Calculated properties

Formula & Case & Method & Remark & Reaction energy for uptake of the ligand [eV] \\
\hline
sixfold-coordinated site on the α-AlF3 (01-12) surface & reaction Al(OiPr)* + F* + iPrOH(g) → Al(OiPr)2* + HF(g) at a top Al atom (originally bonded to 6 F), 1.92 nm² surface cell & r²SCAN+rVV10 & not checked against measurements; a state may be metastable & 0.44 \\